Calculated properties

LuBiO4 (space group I4_1/amd, no. 141); DFT-PBEsol; lowest zone-center optical phonon frequency (negative if imaginary): -52.04 cm⁻¹
Ta2FeCu (space group P4/mmm, no. 123); DFT-PBEsol; lowest zone-center optical phonon frequency (negative if imaginary): 94.58 cm⁻¹